Computed values

## Hg2Zn4S3Se3 [P3m1], Cd substituting for Hg (site 2 of 2), 1 in 8
GGA-PBEsol results
ΔE_sub: -0.88 eV

## 3R β-CuCNS [R3m, #160], substitutional Fe impurity at the Cu site (Fe_Cu), sublattice concentration 1/8
HSE results
ΔE_sub: 0.29 eV

## In₂Ga₃AlAs₆ (indium gallium aluminum arsenide) [Pmm2, #25], substitutional Se impurity at the As site (Se_As) (site 4 of 4), sublattice concentration 1/12
BEEF-vdW results
remark: doubtful: it includes the strain energy of another functional's geometry
ΔE_sub: -0.13 eV

## K2HgSiTe4 [I-42m], In substituting for Hg, 1 in 4
r²SCAN results
ΔE_sub: -0.14 eV

## intermetallic MnFe₆Ga [P6̄m2, #187], substitutional Au impurity at the Fe site (Au_Fe) (site 2 of 2), sublattice concentration 1/18
MACE-MPA-0 (machine-learned potential) results
ΔE_sub: 0.60 eV

## intermetallic Hf₃Ir₂Au₃ [P6̄2m, #189], substitutional Li impurity at the Au site (Li_Au), sublattice concentration 1/9
GGA-PBEsol results
ΔE_sub: 0.50 eV

## InClBr₂ [P1, #1], substitutional Te impurity at the Cl site (Te_Cl) (site 2 of 2), sublattice concentration 1/8
r2SCAN+D3(BJ) results
ΔE_sub: 2.51 eV

## In₅GaP₂Sb₄ [Pmm2, #25], substitutional Cd impurity at the In site (Cd_In) (site 4 of 5), sublattice concentration 1/10
SevenNet-l3i5 (machine-learned potential) results
ΔE_sub: -0.02 eV

## ordered PtS₀.₂₅SeTe₀.₇₅ [P1, #1], substitutional P impurity at the Se site (P_Se) (site 4 of 4), sublattice concentration 1/8
PET-MAD-S 1.6 (machine-learned potential) results
remark: doubtful: it includes the strain energy of another functional's geometry
ΔE_sub: 0.40 eV

## CuAuO₂ (copper gold oxide) [P6₃/mmc, #194], substitutional S impurity at the O site (S_O), sublattice concentration 1/16
MACE-MPA-0 (machine-learned potential) results
ΔE_sub: 1.37 eV

## intermetallic MgZr₃ [P4/mmm, #123], substitutional Nb impurity at the Zr site (Nb_Zr) (next to 12 Zr), sublattice concentration 1/27
r²SCAN results
ΔE_sub: 0.46 eV

## ilmenite-type MgSiO₃, substitutional Ta impurity at the Mg site (Ta_Mg), sublattice concentration 1/8
mBEEF results
remark: doubtful: it includes the strain energy of another functional's geometry
ΔE_sub: 6.97 eV

## MoI₃ (molybdenum iodide) [Pmmn, #59], substitutional Te impurity at the I site (Te_I) (site 2 of 4), sublattice concentration 1/24
N12 results
remark: doubtful: it includes the strain energy of another functional's geometry
ΔE_sub: 0.58 eV

## BaWN₃ (barium tungsten nitride) [P1, #1], substitutional S impurity at the N site (S_N) (site 5 of 6), sublattice concentration 1/18
HSE results
remark: doubtful: it includes the strain energy of another functional's geometry
ΔE_sub: 0.31 eV

## intermetallic MgNiAu₆ [P4/mmm, #123], substitutional Al impurity at the Mg site (Al_Mg), sublattice concentration 1/4
r²SCAN results
ΔE_sub: 0.80 eV

## ramsdellite-type TiO₂, substitutional Se impurity at the O site (Se_O) (site 1 of 2), sublattice concentration 1/16
GGA-PBEsol results
ΔE_sub: 4.66 eV

## Ga₂AlAs₃ (gallium aluminum arsenide) [R3, #146], substitutional Sn impurity at the Al site (Sn_Al) (site 1 of 2), sublattice concentration 1/8
LDA results
remark: doubtful: it includes the strain energy of another functional's geometry
ΔE_sub: 1.55 eV

## Ni₂B (nickel boride) [I4/mcm, #140], substitutional Ga impurity at the B site (Ga_B), sublattice concentration 1/8
WC results
remark: doubtful: it includes the strain energy of another functional's geometry
ΔE_sub: 1.72 eV

## TlSe-type In₀.₅Ga₀.₅Te, substitutional Ge impurity at the Ga site (Ge_Ga), sublattice concentration 1/8
r2SCAN+SOC results
remark: doubtful: it includes the strain energy of another functional's geometry
ΔE_sub: 1.21 eV

## ordered In₀.₇₅Ga₀.₂₅Sb [C2, #5], substitutional Se impurity at the Sb site (Se_Sb) (site 1 of 2), sublattice concentration 1/12
GGA-PBEsol results
ΔE_sub: -0.52 eV

## HfNbNiGe2 [C2/m], W substituting for Hf, 1 in 6
r²SCAN results
ΔE_sub: 2.56 eV

## AlB2 [P6/mmm], Cu substituting for Al, 1 in 18
PET-OMat-S (machine-learned potential) results
ΔE_sub: 0.48 eV

## intermetallic Y₃Ag₃Al₈ [C2/m, #12], substitutional Zn impurity at the Al site (Zn_Al) (5-fold site), sublattice concentration 1/16
r2SCAN+D3(BJ) results
ΔE_sub: -0.18 eV

## Sc₃Co₂Si₃ (scandium cobalt silicide) [Cmcm, #63], substitutional Sb impurity at the Si site (Sb_Si) (next to 3 Co, 5 Sc and 1 Si), sublattice concentration 1/18
r²SCAN results
ΔE_sub: 0.87 eV

## Mg4Pt2Ag [R-3m], Cu substituting for Ag, 1 in 4
HSE results
remark: doubtful: it includes the strain energy of another functional's geometry
ΔE_sub: 0.20 eV

## Au5Sb3 [Pmm2], P substituting for Sb (site 1 of 3), 1 in 12
r²SCAN results
remark: doubtful
ΔE_sub: 0.06 eV

## In₃S₄ (indium sulfide) [I4₁/amd, #141], substitutional Ge impurity at the In site (Ge_In) (6-fold site), sublattice concentration 1/12
r²SCAN results
ΔE_sub: 0.78 eV

## intermetallic ZrPt₂Ag [I4/mmm, #139], substitutional Ir impurity at the Pt site (Ir_Pt), sublattice concentration 1/16
r²SCAN results
ΔE_sub: 0.66 eV

## TaW2Mo3 [P4/mmm], V substituting for Ta, 1 in 4
HSE results
ΔE_sub: 0.33 eV

## WMn₂Si (tungsten manganese silicide) [Fm3̄m, #225], substitutional Nb impurity at the W site (Nb_W), sublattice concentration 1/8
GGA-PBEsol results
ΔE_sub: -0.40 eV

## ordered Bi₂S₀.₅Te₂.₅ [P1, #1], substitutional Cd impurity at the Bi site (Cd_Bi) (site 4 of 4), sublattice concentration 1/12
HSE06+D3(BJ) results
ΔE_sub: 0.36 eV

## Ga₄Al₂P₃As₃ [P4̄m2, #115], substitutional In impurity at the Ga site (In_Ga) (site 1 of 2), sublattice concentration 1/16
HSE results
ΔE_sub: 0.44 eV